Simulation summary

Pnma GdScO$_3$(001) on Fddd Sc$_2$Te$_3$(001) | r2SCAN+rVV10 | work of separation: 1.49 J/m² | shortest distance across: 1.99 Å | interface dipole: -1.99 eV
film of YSi on Si(111), with W segregated at the interface | r2SCAN | interface energy: 0.91 J/m²
R-3m CsICl2(01-12) on P4/nmm SnO(001) | r2SCAN+rVV10 with HSE06 band edges | valence offset (film less substrate): -2.51 eV | conduction offset (film less substrate): 0.45 eV
film of W on SiGe(110) | r2SCAN with HSE06 band edges | electron barrier: 0.41 eV | hole barrier: 0.62 eV
film of TaMoN on diamond(111) | r2SCAN with HSE06 band edges (remark: this method failed its lab check) | electron barrier: 4.47 eV | hole barrier: 0.83 eV
BL Zr$_2$AsTe$_2$ | r2SCAN+rVV10 (remark: this method failed a lab check: work of separation) | work of separation: 0.359 J/m²
a-Si$_{0.7}$Ga$_{0.3}$O$_{1.85}$/GaN interface | r2SCAN with hybrid band edges (remark: a learned potential made the glass; this method failed a lab check: barrier for electrons) | electron barrier: 2.946 eV
Li(110) on Ta-ended Ta2N(10−11) (ε-Fe2N structure) | r2SCAN+rVV10 | work of separation: 2.45 J/m² | work of adhesion (at most twice the metal's surface energy): 1.10 J/m² | contact angle: 0 degrees | spacing: 1.41 Å